{"compound": "Co2As2O5", "space_group": "P-1, No. 2", "method": "r2SCAN+U", "remark": "the magnetic order is undecided", "net magnetic moment μ [Bohr magnetons per atom]": 0.3}
{"compound": "LaMn2Ge2", "space_group": "I4/mmm, No. 139", "method": "r²SCAN", "net magnetic moment μ [Bohr magnetons per atom]": 0.0, "experiment": "saturation moment per atom = 0.62 μB (single crystal, 0 K, magnetization)"}
{"compound": "CsNdCdTe3", "space_group": "Cmcm, No. 63", "method": "r2SCAN+rVV10", "remark": "4f moments left out", "net magnetic moment μ [Bohr magnetons per atom]": 0.0}
{"compound": "ThBC", "space_group": "P4122", "method": "r²SCAN", "net magnetic moment μ [Bohr magnetons per atom]": 0.0}